DFT results

(100) Bi2Mg9Te6 surface (I2_13); r2SCAN+rVV10; surface formation energy 0.25 J/m2
Cr3Th4N8 (I4/mmm), (001) surface; GGA-PBEsol; surface formation energy 1.72 J/m2
(01-11) Co2Si3 surface (P-3m1), spin-restricted; r²SCAN; surface formation energy 1.35 J/m2
NaCrP2S6 (P21/c), (10-2) surface; r²SCAN; surface formation energy 0.08 J/m2
(100) YMnC surface (P4_2/nnm); r²SCAN; surface formation energy 1.66 J/m2
(110) perovskite CaCoH3 surface; r²SCAN (remark: may be polar); surface formation energy 1.41 J/m2
Cu3GaTe4 (I-42m), (111) surface; r2SCAN+rVV10; surface formation energy 0.59 J/m2
(3-2-12) GeSeS2 surface (R-3); r²SCAN; surface formation energy 0.28 J/m2
(20-1) Y6Co3Ni surface (Cm); r²SCAN; surface formation energy 1.01 J/m2
(130) LuScVFe3 surface (Cmc2_1); r²SCAN; surface formation energy 1.94 J/m2
(101) HfTiMnNiSi2 surface (P2_1/m); r2SCAN+rVV10; surface formation energy 2.65 J/m2
(100) Ca21Bi8Br18 surface (Fm-3m); r²SCAN; surface formation energy 0.34 J/m2